Calculated properties

Q: What does LDA give for Sr2N2F (C2/c)?
A: The density of states within about 0.2 eV of the Fermi level is 0.342 states/eV per atom.

Task: estimate the LDA result for Sc2SnAs (R-3m).
Answer: formation energy -1.04 eV/atom

Task: estimate the MS-PBEl result for Zn2CdHgSe4 (I-42m).
Answer: formation energy -0.50 eV/atom

Task: estimate the r²SCAN result for HfNbC (R3m).
Answer: density 10.33 g/cm³, mean distance to the nearest neighbour 2.211 Å, lattice constant a 3.213 Å, lattice constant c 15.29 Å and mean distance from the Hf site to its 3 nearest neighbours 2.264 Å